DFT results

Calculations on Rb2WO4 (C2/m, monoclinic) with HSEsol yield an E_f of -2.21 eV per atom.
With r²SCAN+U+rVV10, we obtain for Sr2CrRuO6 (R-3, rhombohedral) a largest atom-resolved magnetic moment of 2.23 μB, a saturation magnetization of 0.00 T and an energy gain of the FM state over the most stable alternative spin configuration of -246 meV per magnetic atom.
With GGA-PBE, we obtain for Cr3RhS6 (P-1) a crystal density of 4.64 g cm⁻³, an energy above the convex hull of competing phases of 56 meV atom⁻¹ and a cohesive energy of 4.26 eV per atom.
Calculations on Cu2Mg2Se2S (R3m, rhombohedral) with HSEsol yield an E_f of -0.95 eV per atom.